Calculated properties

Task: estimate the r2SCAN meta-GGA result for an O vacancy with added 2 H near the interface of amorphous Al2O3 on ZnO(11-20) (0.5 Å into the amorphous Al2O3 from interface 1) (remark: one site in one model; a lower structure may be missing; includes a wider rearrangement of the stack; not checked against measurements).
Answer: binding energy (positive if bound) relative to 2 separate atoms of interstitial H 4.2 Å into the amorphous Al2O3 (Fermi level at mid-gap of ZnO) -3.67 eV and binding energy (positive if bound) relative to 2 separate atoms of interstitial H 4.2 Å into the amorphous Al2O3 (Fermi level at the CBM of ZnO) -2.43 eV